DFT results

With r²SCAN+U, we obtain for Lu1 O6 Pu2 (Immm, orthorhombic) a spectral reflectance R(λ) at 450 nm of 21 %, a spectral reflectance R(λ) at 550 nm of 20 %, a spectral reflectance R(λ) at 633 nm of 21 % and a spectral reflectance R(λ) at 650 nm of 21 %.

With r2SCAN, we obtain for Hf6RhSe2 (P-62m) a spectral reflectance R(λ) at 450 nm of 53 %, a spectral reflectance R(λ) at 550 nm of 55 %, a spectral reflectance R(λ) at 633 nm of 61 % and a spectral reflectance R(λ) at 650 nm of 62 %.

Calculations on C2 N2 Nb1 Zr3 (R-3m, rhombohedral) with r2SCAN yield a spectral reflectance R(λ) at 450 nm of 19 %, a spectral reflectance R(λ) at 550 nm of 36 %, a spectral reflectance R(λ) at 633 nm of 71 % and a spectral reflectance R(λ) at 650 nm of 75 %.

Calculations on Sc2Rh2Ga (Immm) with r2SCAN yield a spectral reflectance R(λ) at 450 nm of 47 %, a spectral reflectance R(λ) at 550 nm of 44 %, a spectral reflectance R(λ) at 633 nm of 48 % and a spectral reflectance R(λ) at 650 nm of 48 %.

With r2SCAN, we obtain for Zr₂InC MAX phase (P6₃/mmc, hexagonal) a spectral reflectance R(λ) at 450 nm of 47 %, a spectral reflectance R(λ) at 550 nm of 52 %, a spectral reflectance R(λ) at 633 nm of 49 % and a spectral reflectance R(λ) at 650 nm of 50 %.

With r2SCAN, we obtain for Ge1 In1 K1 (P4/nmm, tetragonal) a spectral reflectance R(λ) at 450 nm of 40 %, a spectral reflectance R(λ) at 550 nm of 49 %, a spectral reflectance R(λ) at 633 nm of 53 % and a spectral reflectance R(λ) at 650 nm of 53 %.

With r2SCAN, we obtain for CaHfZn17 (R3m) a spectral reflectance R(λ) at 450 nm of 65 %, a spectral reflectance R(λ) at 550 nm of 60 %, a spectral reflectance R(λ) at 633 nm of 61 % and a spectral reflectance R(λ) at 650 nm of 62 %.

Calculations on C4 Rh1 Y3 (Immm, orthorhombic) with r2SCAN yield a spectral reflectance R(λ) at 450 nm of 42 %, a spectral reflectance R(λ) at 550 nm of 42 %, a spectral reflectance R(λ) at 633 nm of 43 % and a spectral reflectance R(λ) at 650 nm of 41 %.

Calculations on TiTa2Al2 (P4/mbm) with r2SCAN yield a spectral reflectance R(λ) at 450 nm of 47 %, a spectral reflectance R(λ) at 550 nm of 45 %, a spectral reflectance R(λ) at 633 nm of 45 % and a spectral reflectance R(λ) at 650 nm of 46 %.

Calculations on Cu4 Mg2 Sr1 (I4/mcm, tetragonal) with r2SCAN yield a spectral reflectance R(λ) at 450 nm of 58 %, a spectral reflectance R(λ) at 550 nm of 61 %, a spectral reflectance R(λ) at 633 nm of 71 % and a spectral reflectance R(λ) at 650 nm of 73 %.

With r2SCAN, we obtain for Cu3 Pd1 Y2 (Pmm2, orthorhombic) a spectral reflectance R(λ) at 450 nm of 48 %, a spectral reflectance R(λ) at 550 nm of 47 %, a spectral reflectance R(λ) at 633 nm of 70 % and a spectral reflectance R(λ) at 650 nm of 72 %.

Calculations on Ba1 La1 Zn10 (Pmmm, orthorhombic) with r2SCAN yield a spectral reflectance R(λ) at 450 nm of 65 %, a spectral reflectance R(λ) at 550 nm of 66 %, a spectral reflectance R(λ) at 633 nm of 62 % and a spectral reflectance R(λ) at 650 nm of 61 %.

Calculations on Ga4 Mg1 Pt1 (Cmcm, orthorhombic) with r2SCAN yield a spectral reflectance R(λ) at 450 nm of 68 %, a spectral reflectance R(λ) at 550 nm of 70 %, a spectral reflectance R(λ) at 633 nm of 66 % and a spectral reflectance R(λ) at 650 nm of 66 %.

Calculations on Mg8PtBi2 (C2/m) with r2SCAN yield a spectral reflectance R(λ) at 450 nm of 61 %, a spectral reflectance R(λ) at 550 nm of 56 %, a spectral reflectance R(λ) at 633 nm of 52 % and a spectral reflectance R(λ) at 650 nm of 52 %.

With r2SCAN, we obtain for Ge1 Pd4 Si3 Sr2 (P-4m2, tetragonal) a spectral reflectance R(λ) at 450 nm of 54 %, a spectral reflectance R(λ) at 550 nm of 67 %, a spectral reflectance R(λ) at 633 nm of 72 % and a spectral reflectance R(λ) at 650 nm of 73 %.

With r2SCAN, we obtain for Cu1 Pd3 Zn2 (P4/mmm, tetragonal) a spectral reflectance R(λ) at 450 nm of 53 %, a spectral reflectance R(λ) at 550 nm of 57 %, a spectral reflectance R(λ) at 633 nm of 60 % and a spectral reflectance R(λ) at 650 nm of 61 %.

With r2SCAN, we obtain for Au4 Si2 Y1 (Cmmm, orthorhombic) a spectral reflectance R(λ) at 450 nm of 50 %, a spectral reflectance R(λ) at 550 nm of 53 %, a spectral reflectance R(λ) at 633 nm of 55 % and a spectral reflectance R(λ) at 650 nm of 55 %.

With r2SCAN, we obtain for Heusler CuAuZn2 (Fm-3m) a spectral reflectance R(λ) at 450 nm of 49 %, a spectral reflectance R(λ) at 550 nm of 60 %, a spectral reflectance R(λ) at 633 nm of 94 % and a spectral reflectance R(λ) at 650 nm of 94 %.

With r2SCAN, we obtain for Al2 Au1 Sc1 (P4/mmm, tetragonal) a spectral reflectance R(λ) at 450 nm of 52 %, a spectral reflectance R(λ) at 550 nm of 52 %, a spectral reflectance R(λ) at 633 nm of 59 % and a spectral reflectance R(λ) at 650 nm of 59 %.

With r2SCAN, we obtain for Cu5 La1 Si3 (Cmcm, orthorhombic) a spectral reflectance R(λ) at 450 nm of 50 %, a spectral reflectance R(λ) at 550 nm of 56 %, a spectral reflectance R(λ) at 633 nm of 54 % and a spectral reflectance R(λ) at 650 nm of 55 %.

Calculations on Ir1 Zr5 (C2/m, monoclinic) with r2SCAN yield a spectral reflectance R(λ) at 450 nm of 55 %, a spectral reflectance R(λ) at 550 nm of 58 %, a spectral reflectance R(λ) at 633 nm of 59 % and a spectral reflectance R(λ) at 650 nm of 59 %.

Calculations on Al2 Fe7 (P-3m1, trigonal) with r2SCAN yield a spectral reflectance R(λ) at 450 nm of 49 %, a spectral reflectance R(λ) at 550 nm of 54 %, a spectral reflectance R(λ) at 633 nm of 57 % and a spectral reflectance R(λ) at 650 nm of 57 %.

Calculations on Hf3 Ni1 (Pm-3n, cubic) with r2SCAN yield a spectral reflectance R(λ) at 450 nm of 62 %, a spectral reflectance R(λ) at 550 nm of 63 %, a spectral reflectance R(λ) at 633 nm of 66 % and a spectral reflectance R(λ) at 650 nm of 66 %.

Calculations on Mg2HfIn (P4/mmm) with r2SCAN yield a spectral reflectance R(λ) at 450 nm of 52 %, a spectral reflectance R(λ) at 550 nm of 57 %, a spectral reflectance R(λ) at 633 nm of 53 % and a spectral reflectance R(λ) at 650 nm of 54 %.

With r2SCAN, we obtain for ordered Sr₀.₅Ca₀.₅La (R3m, rhombohedral) a spectral reflectance R(λ) at 450 nm of 60 %, a spectral reflectance R(λ) at 550 nm of 59 %, a spectral reflectance R(λ) at 633 nm of 60 % and a spectral reflectance R(λ) at 650 nm of 61 %.

Calculations on Cu4 Si2 Y3 (P-62m, hexagonal) with r2SCAN yield a spectral reflectance R(λ) at 450 nm of 49 %, a spectral reflectance R(λ) at 550 nm of 46 %, a spectral reflectance R(λ) at 633 nm of 45 % and a spectral reflectance R(λ) at 650 nm of 46 %.

Calculations on TbNiIn2 (Cmcm) with r2SCAN yield a spectral reflectance R(λ) at 450 nm of 46 %, a spectral reflectance R(λ) at 550 nm of 52 %, a spectral reflectance R(λ) at 633 nm of 53 % and a spectral reflectance R(λ) at 650 nm of 54 %.

Calculations on Mn2WGa (Fm-3m) with r2SCAN yield a spectral reflectance R(λ) at 450 nm of 49 %, a spectral reflectance R(λ) at 550 nm of 46 %, a spectral reflectance R(λ) at 633 nm of 47 % and a spectral reflectance R(λ) at 650 nm of 48 %.

With r2SCAN, we obtain for Au12 Mg1 Pd3 (P4/mmm, tetragonal) a spectral reflectance R(λ) at 450 nm of 53 %, a spectral reflectance R(λ) at 550 nm of 54 %, a spectral reflectance R(λ) at 633 nm of 63 % and a spectral reflectance R(λ) at 650 nm of 65 %.

Calculations on ScTi2ZnC (P4/mmm) with r2SCAN yield a spectral reflectance R(λ) at 450 nm of 51 %, a spectral reflectance R(λ) at 550 nm of 50 %, a spectral reflectance R(λ) at 633 nm of 48 % and a spectral reflectance R(λ) at 650 nm of 48 %.

Calculations on In2 Mg2 Sn3 (Cmmm, orthorhombic) with r2SCAN yield a spectral reflectance R(λ) at 450 nm of 85 %, a spectral reflectance R(λ) at 550 nm of 86 %, a spectral reflectance R(λ) at 633 nm of 85 % and a spectral reflectance R(λ) at 650 nm of 84 %.

With r2SCAN, we obtain for As1 Co1 Ta1 (P-62m, hexagonal) a spectral reflectance R(λ) at 450 nm of 51 %, a spectral reflectance R(λ) at 550 nm of 50 %, a spectral reflectance R(λ) at 633 nm of 51 % and a spectral reflectance R(λ) at 650 nm of 51 %.